crystal & method & shortest bond from adsorbate Ti to surface Si [Å] & shortest bond from adsorbate Ti to surface Ti [Å] & shortest bond from adsorbate C to surface Si [Å] & shortest bond from adsorbate C to surface Ti [Å] & longest Ti-C bond length within the adsorbate [Å] & longest C-C bond length within the adsorbate [Å] \\
\hline
Ti(cyclo[CCHCHCHCHCH])(C6H6) adsorbed on Si-terminated C49-TiSi2(021) (axes a < c < b) & rev-vdW-DF2 & 2.48 & 2.87 & 2.12 & 2.41 & 2.43 & 1.45 \\